r2SCAN run on Hf3V8Mo in R3m finished: resistivity times mean free path along worst axis = 18.6 ×10⁻¹⁶ Ω m², spin polarisation of current = 38 %